First-principles data

When NiPt2PdSi2 in No. 156 is calculated with DFT-PBEsol, the cell volume per atom is 14.0 Å3/atom.
When chalcopyrite CuBSe2 is calculated with DFT (LDA), the ΔHf is -0.13 eV/atom.
We ran DFT-HSE06 on GaAlCu2Co2Ru2 in No. 99 (2/2 superlattice) (remark: doubtful: the cell isn't fully relaxed) and found that its net magnetic moment μ is 0.64 Bohr magnetons per atom.
When GaRhCoMo in No. 123 (2/2 superlattice) is calculated with DFT-PBEsol, the ΔHf is -0.23 eV/atom.